| Formula | Space group | System | Method | Remark | Result |
|---|---|---|---|---|---|
| Ba3In2Bi4 | - | film with its surfaces parallel to the (010) planes, slab thickness of about 7 Å, indexed in the ordered cell, In atoms nearest the surface replaced with Tl | rMS-RPBEl | - | theoretical bandgap 0.00 eV |
| CsGeBiBr6 | P312 | S_Br, substituted fraction x = 1/18 | GGA-PBEsol | - | total spin moment per cell 1 μ_B; maximum spin magnetic moment on a single atom 0.225 μ_B |
| (110) Tl2Cu2SnSe4 surface | Fmm2 | 12.0 Å slab | SOGGA | doubtful: it includes the strain energy of another functional's geometry | surface energy γ 0.19 J/m^2 |
| Cd2ZnS2Te | Cm | (010) surface, 4.1 Å film | GGA-PBEsol | - | surface energy γ 0.28 J/m^2 |